| Formula | Space group | Functional | Remark | Result |
|---|---|---|---|---|
| rhombohedral Zn₃Ag₂ | R3̄m | r2SCAN | - | unscreened free-carrier plasma energy ħω_p 8.46 eV; minimum Drude plasma frequency over polarization directions 8.24 eV; lowest plasmon frequency 9.63 eV; Q_LSP (−ε′/ε″) at 633 nm 1.6; percentage of solar radiation absorbed by an opaque slab 16 %; luminous transmittance T_lum for a 10 nm thin film 23 % |
| monoclinic Nd₂Br₅ | P2₁/m | r2SCAN+rVV10 | 4f levels left out | energy above the convex hull 0.0 meV atom⁻¹; theoretical density 5.33 g/cc; net magnetic moment excluding 4f moments 0.00 μB per formula unit |